First-principles data

Ti2IrIn (space group P4/mmm) was studied in r2SCAN, where its ρλ product along the least favorable axis equals 31.4 ×10⁻¹⁶ Ω m².